Computed values

Compound  Space group  Method  Result
Rb2PrDyTe4  P2/m  r2SCAN+rVV10  m_e* (DOS) 0.99 m_0; conduction band effective density of states N_c at 300 K 2.5e+19 per cm³; energy separation between the two lowest conduction bands 0.03 eV; effective mass (holes) 0.54 m_0; hole DOS effective mass 1.1 m_0; hole effective density of states (Nv) at 300 K 2.7e+19 per cm³
alpha-disodium disilicate  -  HSE06  calculated minimum direct band gap 6.45 eV; calculated band-gap energy (incl. SOC) 6.32 eV
Fr₂CrI₆  Fm3̄m, #225  r2SCAN+U+rVV10  minimum chromium–iodine bond distance d_min 2.75 Å; minimum francium–iodine bond distance d_min 4.04 Å
Pd₉CuIn₂  P4/mmm, #123  r2SCAN  ω_p 3.85 eV; root mean square (RMS) electron velocity on the Fermi surface 3.30 ×10⁵ m/s; interconnect figure of merit ρλ 13.7 ×10⁻¹⁶ Ω m²; lowest free-carrier plasma energy 3.50 eV; largest intraband plasma frequency 4.02 eV; ρλ along the most favorable axis 13.2 ×10⁻¹⁶ Ω m²
Ag₂MgAlTe₄  I4̄, #82  r2SCAN+rVV10  unscreened Drude plasma frequency ħω_p 2.10 eV; lowest plasmon frequency 13.51 eV; solar-weighted absorptance of an optically thick sample 77 %; fraction of daylight transmitted by a 10-nm-thick film 87 %; width of the hyperbolic region 0.00 eV; mean imaginary dielectric constant ε₂ due to interband transitions at wavelengths of 800 to 2500 nm 4.8
La₂NiSi₃  P6/mmm, #191  r2SCAN  ρλ figure of merit along the worst transport axis 22.6 ×10⁻¹⁶ Ω m²
MnIn₂SbO₈  Cmmm, #65  r2SCAN+U  modulus of the Mn atomic spin moment with SO coupling 2.58 μB; total spin moment (SOC included) 2.00 μB per formula unit
CaLa2PtAl3Ge2  Amm2  r2SCAN  reflectivity at 450 nm 53 %; reflectivity at 550 nm 52 %; reflectivity at 633 nm 53 %; reflectivity at 650 nm 53 %